Computed values

- Au6InSn (space group Cmmm), under +2.25% shear between [100] and [010]: r2SCAN mean nearest-neighbour distance 2.802 angstrom, shortest Sn nearest-neighbour distance 2.837 angstrom, maximum first-shell Sn–neighbour separation r_max 3.013 angstrom
- TaIrNi2 (space group P4/mmm), on the lattice of TaCoNi2: r2SCAN mean nearest-neighbour distance 2.521 angstrom, average distance from the Ir site to its 12 nearest neighbors 2.561 angstrom
- Zr3Nb3Ir2 (space group Pmm2), +1.12% shear strain between [100] and [001]: r2SCAN mean nearest-neighbour distance 2.680 angstrom, shortest Nb nearest-neighbour distance 2.594 angstrom, maximum first-shell Nb–neighbour separation r_max 3.242 angstrom
- Co4SiGe (space group Pmc21), on the lattice of Ru4SiGe: PBEsol mean nearest-neighbour distance 2.436 angstrom, average distance from the Co site to its 13 nearest neighbors 2.712 angstrom
- CaSnC2O6 (space group R-3), +3% (0001) biaxial strain, out-of-plane dimension fixed: HSE06 mean nearest-neighbour distance 1.535 angstrom, shortest O nearest-neighbour distance 1.291 angstrom, maximum first-shell O–neighbour separation r_max 1.291 angstrom
- Fe4CoAl2 (space group R-3m), in the unit cell of Fe4CoGa2: PBEsol mean nearest-neighbour distance 2.400 angstrom, average distance from the Al site to its 14 nearest neighbors 2.631 angstrom
- Pt2Cu3Ga2 (space group R3m), under uniaxial strain of +3% in the [0001] direction, other dimensions fixed: r2SCAN mean nearest-neighbour distance 2.645 angstrom, shortest Ga nearest-neighbour distance 2.618 angstrom, maximum first-shell Ga–neighbour separation r_max 2.785 angstrom
- RuNiAu5Al (space group Pmm2), in the unit cell of RuNiCu5Al: r2SCAN mean nearest-neighbour distance 2.530 angstrom, average distance from the Au site to its 12 nearest neighbors 2.570 angstrom
- PdTa2O6 (space group P42/mnm), on the lattice of NiTa2O6: r2SCAN mean nearest-neighbour distance 1.969 angstrom, average distance from the Pd site to its 6 nearest neighbors 2.136 angstrom
- WAg2Ni2 (space group C2/m), -3% biaxial strain in the (001) plane, other dimensions held: r2SCAN mean nearest-neighbour distance 2.472 angstrom, shortest W nearest-neighbour distance 2.429 angstrom, maximum first-shell W–neighbour separation r_max 3.026 angstrom
- KAg3ZnC6N6 (space group P312), on the lattice of KAg3CdC6N6: HSE06 mean nearest-neighbour distance 1.508 angstrom, average distance from the Zn site to its 6 nearest neighbors 2.249 angstrom
- Fe5Co2Pd (space group I-4m2), +1.5% biaxial strain in the (001) plane, other dimensions held: PBEsol mean nearest-neighbour distance 2.471 angstrom, shortest Pd nearest-neighbour distance 2.537 angstrom, maximum first-shell Pd–neighbour separation r_max 2.939 angstrom
- Ti2RuNiBi2 (space group I-42d), on the lattice of Ti2RuNiSb2: HSE06 mean nearest-neighbour distance 2.542 angstrom, average distance from the Bi site to its 10 nearest neighbors 2.832 angstrom
- Zr3Co2Cu (space group P4/mmm), +1% (001) biaxial strain, out-of-plane dimension fixed: r2SCAN mean nearest-neighbour distance 2.772 angstrom, shortest Co nearest-neighbour distance 2.757 angstrom, maximum first-shell Co–neighbour separation r_max 3.232 angstrom
- Zr5TaRu8Ga2 (space group P2/m), +2.4% (100) biaxial strain, out-of-plane dimension fixed: r2SCAN mean nearest-neighbour distance 2.729 angstrom, shortest Ta nearest-neighbour distance 2.704 angstrom, maximum first-shell Ta–neighbour separation r_max 2.781 angstrom
- C4N5S3 (space group P-1), +2% (100) biaxial strain, out-of-plane dimension fixed: r2SCAN+D3(BJ) mean nearest-neighbour distance 1.428 angstrom, shortest S nearest-neighbour distance 1.620 angstrom, maximum first-shell S–neighbour separation r_max 1.728 angstrom
- Fe3Co2Pt (space group P-3m1), in the unit cell of Fe3Co2Ni: r2SCAN mean nearest-neighbour distance 2.384 angstrom, average distance from the Pt site to its 8 nearest neighbors 2.497 angstrom
- Ta3Pt3Cu4 (space group P3m1), on the lattice of Ta3Co3Cu4: r2SCAN mean nearest-neighbour distance 2.638 angstrom, average distance from the Pt site to its 12 nearest neighbors 2.703 angstrom
- UPtSn (space group P-62m), +1.5% uniaxial strain along [1-100], other dimensions held: PBEsol mean nearest-neighbour distance 2.859 angstrom, shortest Sn nearest-neighbour distance 2.780 angstrom, maximum first-shell Sn–neighbour separation r_max 2.799 angstrom
- AuNi2InSn4 (space group P-3m1), +1% biaxial strain in the (11-20) plane, other dimensions held: r2SCAN mean nearest-neighbour distance 2.656 angstrom, shortest In nearest-neighbour distance 2.695 angstrom, maximum first-shell In–neighbour separation r_max 2.695 angstrom
- SrPbF6 (space group R-3), on the lattice of BaPbF6: r2SCAN mean nearest-neighbour distance 2.176 angstrom, average distance from the Sr site to its 12 nearest neighbors 2.821 angstrom
- Co2Pt3 (space group R-3m), in the unit cell of Ir2Pt3: r2SCAN mean nearest-neighbour distance 2.646 angstrom, average distance from the Co site to its 12 nearest neighbors 2.689 angstrom
- AgAuBi8 (space group C222), in the unit cell of AgAuSn8: r2SCAN mean nearest-neighbour distance 2.903 angstrom, average distance from the Bi site to its 4 nearest neighbors 2.974 angstrom
- YbCo2Ga2 (space group I4/mmm), (001)-plane biaxial strain: -3%: r2SCAN mean nearest-neighbour distance 2.461 angstrom, shortest Co nearest-neighbour distance 2.315 angstrom, maximum first-shell Co–neighbour separation r_max 2.315 angstrom
- layered perovskite Sr2Nb2O7 (space group Cmc2_1), under uniaxial strain of -2.4% in the [001] direction, other dimensions fixed: r2SCAN mean nearest-neighbour distance 2.007 angstrom, shortest O nearest-neighbour distance 1.818 angstrom, maximum first-shell O–neighbour separation r_max 2.203 angstrom
- AgAl4 (space group R-3m), -3.6% uniaxial strain along [1-100], other dimensions held: r2SCAN mean nearest-neighbour distance 2.778 angstrom, shortest Ag nearest-neighbour distance 2.780 angstrom, maximum first-shell Ag–neighbour separation r_max 2.864 angstrom
- Mg2CoZn3 (space group R-3m), under +2.4% shear between [11-20] and [1-100]: r2SCAN mean nearest-neighbour distance 2.615 angstrom, shortest Co nearest-neighbour distance 2.492 angstrom, maximum first-shell Co–neighbour separation r_max 2.509 angstrom
- V5S4 (space group I4/m), +1% uniaxial strain along [001], other dimensions held: r2SCAN mean nearest-neighbour distance 2.345 angstrom, shortest V nearest-neighbour distance 2.327 angstrom, maximum first-shell V–neighbour separation r_max 2.621 angstrom
- Ta3Ru3GeSi2 (space group P-62m), on the lattice of Hf3Ru3GeSi2: r2SCAN mean nearest-neighbour distance 2.581 angstrom, average distance from the Ta site to its 11 nearest neighbors 2.881 angstrom
- Bi2WO6 (space group C2/m), -3% (100) biaxial strain, out-of-plane dimension fixed: r2SCAN mean nearest-neighbour distance 2.030 angstrom, shortest Bi nearest-neighbour distance 2.263 angstrom, maximum first-shell Bi–neighbour separation r_max 2.623 angstrom
- VHf3S4Te4 (space group P3m1), under +3.6% shear between [11-20] and [0001]: r2SCAN+rVV10 (remark: doubtful: the cells may differ in a second way, such as a distortion that only some of them made, so their differences needn't come from the stated change) mean nearest-neighbour distance 2.638 angstrom
- NbV3 (space group P4/nmm), in the unit cell of HfV3: PBEsol mean nearest-neighbour distance 2.640 angstrom, average distance from the Nb site to its 13 nearest neighbors 2.944 angstrom